Simulation summary

[ωB97M-V//r2SCAN+rVV10] bare amorphous HfO2, reaction Mo(CO)6 → Mo(CO)5* + CO, 1.19 nm² cell (remark: not checked against measurements; one patch of a glass that a learned potential made): final-state energy with products adsorbed, relative to reactants at infinite separation = -1.03 eV, overall energy change of reaction from isolated reactants to isolated products = -0.67 eV, desorption energy of the gaseous by-product = 0.35 eV
[rev-vdW-DF2//r2SCAN+rVV10] bare TiN(100), reaction GaCl3 → GaCl2* + Cl* at a full inhibitor layer of butanethiol (bound by BuSH → C4H9S* + ½ H2; 5.6 per nm²), 1.78 nm² cell (remark: not checked against measurements; from a constrained structure, not a true saddle; the inhibitors move aside, over an unknown barrier; the reference layer relaxed to a lower form; the top may be a constrained point on the way into the layer): ETS − E(separated reactants) = 1.19 eV, ΔETS = ETS(with inhibitor) − ETS(without inhibitor), best site on each surface = 3.99 eV